DFT results

Compound; Space group; Method; Remark; Mixing enthalpy with respect to R-3m Bi2Se2Te and R-3m Bi2S2Te [meV atom⁻¹]
Bi6Se4S2Te3; Cm, #8; GAM; doubtful: it includes the strain energy of another functional's geometry; 0.238